Simulation summary

Q: What does DFT (r2SCAN) give for the Mn-Al compound MnAl₂ in Pnma?
A: The average net Bader charge per Mn atom is -0.87 e and the average net Bader charge per Al atom is 0.43 e.

Task: estimate the DFT (r2SCAN) result for the titanium niobium germanide Ti₅Nb₅Ge₆ in Amm2.
Answer: average net Bader charge per Ti atom 1.13 e, average net Bader charge per Nb atom 0.65 e and average net Bader charge per Ge atom -1.49 e

Q: What does DFT (r2SCAN) give for the titanium niobium tin boride TiNb₃Sn₂B₂ in P3m1?
A: The average net Bader charge per Ti atom is 1.42 e, the average net Bader charge per Nb atom is 1.12 e, the average net Bader charge per Sn atom is -0.69 e and the average net Bader charge per B atom is -1.70 e.

Q: What does DFT (r2SCAN) give for the magnesium tantalum carbide MgTa₅C₆ in C2/m?
A: The average net Bader charge per Mg atom is 1.71 e, the average net Bader charge per Ta atom is 2.06 e and the average net Bader charge per C atom is -2.00 e.

Q: What does DFT (r2SCAN) give for the K-Pd-Sn compound KPdSn in C2/m?
A: The average net Bader charge per K atom is 0.74 e, the average net Bader charge per Pd atom is -0.70 e and the average net Bader charge per Sn atom is -0.04 e.

Q: What does DFT (r2SCAN) give for Zr₅GeBi₃ in P6₃/mcm?
A: The average net Bader charge per Zr atom is 1.12 e, the average net Bader charge per Ge atom is -1.40 e and the average net Bader charge per Bi atom is -1.41 e.

Task: estimate the r²SCAN+U result for the lithium chromium vanadium oxide Li₅Cr₂V₃O₁₀ in P1̄.
Answer: average net Bader charge per Li atom 0.90 e, average net Bader charge per Cr atom 1.81 e, average net Bader charge per V atom 1.90 e and average net Bader charge per O atom -1.38 e

Task: estimate the r²SCAN+rVV10 result for CsRb2Ag2Cl7 in I4/mmm.
Answer: average net Bader charge per Cs atom 0.87 e, average net Bader charge per Rb atom 0.88 e, average net Bader charge per Ag atom 0.83 e and average net Bader charge per Cl atom -0.61 e